Computed values

Formula; Space group; System; Functional; Remark; Pair binding energy (positive when binding is favorable) [eV]
cubic Cu; Fm3̄m, no. 225; Ti_Cu-N_i pair, 1.83 Å pair in a 108-site cell, 4 host atoms common to both first shells, N–Cu coordination number 5; RPBE on rescaled r2SCAN geometries; not checked against measurements; 1.453
cubic Al; Fm3̄m, no. 225; H–H interstitial–interstitial complex, 108-site supercell, H–H distance 4.00 Å, no shared host neighbors, each H coordinated by 4 Al; RPBE on rescaled r2SCAN geometries; "not checked against measurements; takes r2SCAN's k-mesh correction, which is too large for this functional"; -0.001